DFT results

crystal	symmetry	case	theory	coherence fraction κ_C/(κ_P + κ_C) at 300 K from r2SCAN BTE calculations with one element's mass modified [%]	4-phonon to total scattering rate ratio τ_4ph⁻¹/τ_tot⁻¹ for heat-carrying modes with one element's mass rescaled (phonon BTE, r2SCAN, 300 K) [%]	Λ_50 at 300 K (phonon BTE, r2SCAN, mass of one element changed) [nm]	κ_L along a at 300 K (BTE, r2SCAN, one element's mass modified) [W/(m K)]	b-direction κ_ph at 300 K from the Peierls–Boltzmann equation at the r²SCAN level, with one element assigned a different atomic mass [W/(m K)]	κ_L along c at 300 K (r2SCAN BTE, mass of one atomic species changed) [W/(m K)]
ordered Hg0.25Cd0.75Te	No. 215	temperature: 300, mass of: Hg, mass: 112.4	Boltzmann equation in r2SCAN+rVV10, with Hg's mass set to 112.4	6.68	38.0	32.6	1.79	1.79	1.79